Cs2ThBr5I (I4mm), +1.6% uniaxial strain along [100] | PBE0 | calculated band-gap energy 5.58 eV
Na₂CdGeSe₄ (No. 121) | MGGAC | calculated band-gap energy 2.41 eV